Calculated properties

Calculations on an O atom (bonded to 2 In, 1 Ga and 1 Zn; 2.43 Å from the defect) at interstitial H (charge +1; as a hydroxyl; nearest metals Zn at 2.4 Å, Zn at 2.4 Å, In at 2.5 Å, Ga at 2.6 Å and Ga at 2.9 Å) in InGaZnO4 quenched into the amorphous state at 3 K ps⁻¹ with r2SCAN (remark: such values missed their lab check; a learned potential made the glass; includes a lasting rearrangement of the glass) yield a quadrupole coupling C_Q of ¹⁷O of -1.86 MHz and a field-gradient asymmetry η of 0.61.